Calculated properties

Formula & Space group & System & Theory & Remark & Result \\
\hline
Re₈OsSiAs₂₀ & #12 & (100) face & RPBE & - & RPBE adsorption energy of H 0.11 eV \\
BiIrSe & Pbca & (001) surface & RPBE & - & RPBE adsorption energy of H 0.04 eV \\
Ta₁₆InSe₇ & #99 & (001) face, slab: large & RPBE & relaxed again to a c axis 27% longer than its try's & RPBE adsorption energy of H 0.18 eV; RPBE adsorption energy of N -1.32 eV; ΔE_H* − ΔE_N* (RPBE) 1.51 eV \\
Cu₃Pd₁₂SnS₇ & #160 & (10-11) face & RPBE & relaxed again to a volume 9% larger than its try's & RPBE adsorption energy of H -0.03 eV \\
Ca₂TaN₃ & #36 & (100) face & RPBE & - & RPBE adsorption energy of H 0.33 eV \\
ScHfN₂ & #194 & (10-10) face & RPBE & - & RPBE adsorption energy of H -0.71 eV; RPBE adsorption energy of S -2.46 eV; ΔE_H* − ΔE_S* (RPBE) 1.75 eV \\
Ni₆Al₂C & #225 & (111) face & RPBE & - & RPBE adsorption energy of H -0.80 eV \\
MgNi₂₆Pd₂In₈Ga₃N₈ & #6 & (001) face & RPBE & - & RPBE adsorption energy of H -0.24 eV; RPBE adsorption energy of OH -0.42 eV; ΔE_H* − ΔE_OH* from RPBE 0.18 eV \\